## TaMoReS6 in Cm, sheet, 2 layers
HSE06+D3 results
theoretical lowest direct bandgap: 1.729 eV

## W2MoVSe8 in Pmm2, Sb substituting for W (site 2 of 2), 1 in 4
HSEsol results
density of states within about 0.4 eV of the Fermi energy: 0.313 states/eV per atom

## dicesium uranium hexabromide in Fm-3m, Ta dopant on a U site, 1 in 4
PBEsol results
remark: doubtful
net spin magnetisation per cell: 7 Bohr magnetons

## MgY$_{2}$Cu$_{2}$ in P4/mbm, No. 127, point defect Mg$_{Y}^{0}$, 30-atom cell, from the pure elements
LDA results
remark: doubtful: it includes the strain energy of another functional's geometry
formation energy: 0.9 eV

## MnS$_{2}$ in Pm, No. 6, point defect v$_{S}^{0}$ (site 2 of 4), 24-atom cell
PBEsol+DMFT results
largest paramagnetic-state d-shell local moment at long times: 2.924 Bohr magnetons
maximum instantaneous local moment of a d shell: 3.231 Bohr magnetons

## Cu$_{2}$FeSnS$_{4}$ in I$\bar{4}$2m, No. 121
HSE03 results
remark: not the ground state
maximum atom-resolved spin moment: 3.374 Bohr magnetons

## LaSF in P$\bar{6}$m2, No. 187, point defect Se$_{F}$, 1 in 18
PBEsol results
substitution energy: 6.9 eV

## RuCoNi in Pmm2, No. 25, (010)-oriented surface, 12.5 Å film
r²SCAN results
remark: doubtful: it includes the strain energy of another functional's geometry
γ$_{surf}$: 2.7 J/m^2

## ZrTa$_{2}$ in Fd$\bar{3}$m, No. 227, point defect v$_{Zr}^{0}$, 24-atom cell, Ta-rich
N12 results
remark: doubtful: it includes the strain energy of another functional's geometry
formation energy: 5.1 eV

## MoWCl$_{6}$Br$_{2}$ in Imm2, No. 44
r²SCAN+rVV10 results
V/N: 24 Å^3/atom

## CsGdSe2 in R-3m
HSE06 results
maximum atom-resolved spin moment: 6.871 Bohr magnetons

## MgPb4Se5 in C2/m, (100) surface, 6.1 Å film
PBEsol results
theoretical lowest direct bandgap: 1.008 eV

## Sn$_{2}$Si$_{5}$CGe$_{6}$ in P1, No. 1, point defect Cu$_{i}^{0}$, 28-atom cell
M11 results
remark: doubtful
net spin magnetisation per cell: 0.500 Bohr magnetons
maximum atom-resolved spin moment: 0.158 Bohr magnetons

## CaIrGaAl in R3m, No. 160, (11$\bar{2}$0)-oriented surface, 17.1 Å film
r²SCAN results
vacuum work function: 4.1 eV

## MgPt5Ag2 in I4/mmm, (100) surface, 7.9 Å film
PBEsol results
density of states within about 0.2 eV of the Fermi energy: 0.849 states/eV per atom

## Ag6ZnGa5 in C2/m, neutral Ag-on-Ga antisite (next to 6 Ag and 6 Ga), 36-atom cell
r²SCAN results
mean outward NN displacement Δr around the defect: -0.008 Å
maximum change in position of a host atom: 0.145 Å

## AuAg5Zn6 in P-1, neutral Au-on-Ag antisite (site 3 of 3), 24-atom cell
r²SCAN results
remark: doubtful: the k-mesh, or the interpolation on it, may be too coarse
density of states within about 0.4 eV of the Fermi energy: 0.225 states/eV per atom

## LaPdNi3B in P6/mmm
PBEsol results
density of states within about 0.4 eV of the Fermi energy: 0.453 states/eV per atom

## Ba$_{3}$P$_{2}$O$_{2}$Se$_{6}$ in P$\bar{3}$m1, No. 164
PBEsol results
formation energy from the elements: -1.5 eV per atom

## Nb$_{4}$SeS in Imma, No. 74
r²SCAN results
density of states within about 0.4 eV of the Fermi energy: 0.562 states/eV per atom

## RbSbO$_{2}$ in C2/c, No. 15, (001)-oriented surface, 4.7 Å film
HSE06 results
average nearest-neighbor distance: 2.120 Å
height difference between the highest and lowest nuclei in the film: 2.755 Å
shortest interatomic distance: 1.865 Å

## K2VBr6 in Fm-3m
r²SCAN results
magnetic moment per atom: 0.1 μ_B/atom

## CoPd$_{2}$ in Immm, No. 71, (010)-oriented surface, 9.2 Å film
AM05 results
density of states within about 0.2 eV of the Fermi energy: 1.311 states/eV per atom
electron spin polarization in an energy window around E$_{F}$: -70.38 %
maximum atom-resolved spin moment: 2.124 Bohr magnetons

## InAu$_{3}$Sn in Pmmn, No. 59
SevenNet-l3i5 (machine-learned potential) results
V/N: 22 Å^3/atom

## ScSbSe2Te in P1, neutral Sc vacancy (next to 3 Se and 3 Te), 40-atom cell, from the pure elements
PET-MAD-S 1.6+D3(BJ) (machine-learned potential) results
formation energy: 5.1 eV

## CuAl2-type CuIn$_{2}$ in I4/mcm, No. 140
r²SCAN results
K$_{0}$: 74 GPa

## AuCoF$_{6}$, point defect v$_{Au}^{0}$ in a sheet, 32-atom cell
LDA+U results
net spin magnetisation per cell: 13 Bohr magnetons
maximum atom-resolved spin moment: 2.437 Bohr magnetons

## ErMn$_{2}$Ge$_{2}$ in I4/mmm, No. 139, (100)-oriented surface, 7.8 Å film
PBEsol results
magnetic moment per atom: 1.4 μ_B/atom

## Ta2NbW3Mo6 in Immm
PBEsol results
remark: without LO-TO splitting
highest-frequency Γ mode without LO–TO splitting: 264 cm-1

## In$_{2}$GaAsSb$_{2}$ in F222, No. 22
HSE06 results
theoretical band gap: 0.0 eV

## Mg$_{3}$Pt$_{3}$In$_{2}$ in P6$_{3}$/mcm, No. 193, point defect Ne$_{i}^{0}$, 32-atom cell
LAK results
density of states within about 0.4 eV of the Fermi energy: 0.310 states/eV per atom

## pyrochlore-type La$_{2}$Zr$_{2}$O$_{7}$, point defect Zn$_{Zr}$, 1 in 8
r²SCAN results
net spin magnetisation per cell: 2 Bohr magnetons
maximum atom-resolved spin moment: 0.272 Bohr magnetons